Computed values

According to DFT (PBEsol), CsY2TlSe4 in P-6m2 (uniaxially strained by +1% along [0001], zero transverse strain) has a static permittivity of 16.0.

At the r2SCAN meta-GGA level, SrB2PtO6 in R-3 (under biaxial strain of +3% in the (11-20) plane, other dimensions fixed) shows a static permittivity of 9.2.

According to DFT (PBEsol), Al5P4As in I-4 has a static permittivity of 10.7.

At the DFT (PBEsol) level, MgAg2SiS4 in I-42m shows a static permittivity of 8.4.

At the r2SCAN meta-GGA level, Y2Sc3In2N7 in R3m shows a static permittivity of 46.0.

According to DFT (PBEsol), LiTaTe2 in P6_3/mmc (remark: doubtful) has a static permittivity of 19.2.

According to r2SCAN meta-GGA, NaRhS2 in R-3m has a static permittivity of 12.8.

At the r2SCAN meta-GGA level, zinc hexafluorostannate (ZnSnF6) in R-3 ((0001) in-plane biaxial strain of +1.5%) shows a static permittivity of 5.8.

At the DFT (PBEsol) level, Rb2OsO2F4 in C2/m (remark: doubtful) shows a static permittivity of 8.6.

At the DFT (PBEsol) level, SrAl2SnO6 in R3 shows a static permittivity of 12.8.

According to DFT (PBEsol), InGaMgO4 in Imma has a static permittivity of 10.6.

According to r2SCAN meta-GGA, BaAu2SiS3Se in P1 has a static permittivity of 12.2.

At the r2SCAN meta-GGA level, zirconium molybdate (ZrMo2O8) in Pmn2_1 ((001) in-plane biaxial strain of -0.8%) shows a static permittivity of 11.8.

According to r2SCAN+D3(BJ)-ATM, rhombohedral Ba2BiTaO6 has a static permittivity of 98.2.

According to DFT (PBEsol), NaGeAs in P3m1 (remark: doubtful) has a static permittivity of 18.6.

At the r2SCAN meta-GGA level, Sr2MgPbS4 in P2/m shows a static permittivity of 23.6.

According to DFT (PBEsol), KNa2SbSe3S in Cm (remark: doubtful) has a static permittivity of 11.5.

According to DFT (PBEsol), HfZrGe2O8 in Cm (at 15 GPa) has a static permittivity of 11.4.

According to DFT (PBEsol), lithium thioantimonate (Li3SbS4) in I-42m has a static permittivity of 7.1.

According to r2SCAN meta-GGA, tialite (aluminum titanate) ([010] axis strained uniaxially by +2.4%) has a static permittivity of 15.5.

According to r2SCAN meta-GGA, NaAlSe2 in C2 ([010] axis strained uniaxially by -2.4%) has a static permittivity of 4.5.

According to DFT (PBEsol), barium aluminate (BaAl2O4) in C2 has a static permittivity of 16.4.

According to DFT-LDA, MgCd3Se2S2 in Cmm2 (remark: doubtful) has a static permittivity of 9.3.

According to r2SCAN meta-GGA, perovskite lanthanum scandate ((001) in-plane biaxial strain of +0.8%) has a static permittivity of 30.7. Measurements on unstrained LaScO3 (Pnma) find a static permittivity of 30 (298 K).

At the DFT (PBEsol) level, aluminium vanadate (AlVO4) in C2/m shows a static permittivity of 21.8.

At the DFT (PBEsol) level, Sr2Ga2Al2TeS7 in Cm ([100] axis strained uniaxially by -2.4%) shows a static permittivity of 9.9.

At the DFT (PBEsol) level, LiC2HO2 in P-1 ([100] axis strained uniaxially by -1.5%) shows a static permittivity of 4.7.

According to DFT (PBEsol), KHI2 in R-3m has a static permittivity of 7.7.

According to DFT (PBEsol), BaSrAl4S4Se4 in C222 has a static permittivity of 8.9.

According to DFT (PBEsol), YGaN2 in P3m1 (remark: doubtful) has a static permittivity of 14.4.

At the r2SCAN+D4 level, CsCl-type KH in Pm-3m (+2.4% biaxial strain in the (001) plane, other dimensions held) shows a static permittivity of 10.7.

At the DFT (PBEsol) level, Ca4AsSeSCl in I-4m2 (remark: doubtful) shows a static permittivity of 13.2.